According to r2SCAN, Co substituting for Ru at the Σ7 (321)[-111] symmetric tilt grain boundary in CsCl-type RuAl (3.0 solute atoms per nm²) has a shortest Co-Al distance of 2.44 Å, a shortest Co-Ru distance of 2.60 Å, a Bader charge of the Co solute of -1.37 e and an expansion normal to the boundary, relative to the clean one of -0.11 Å.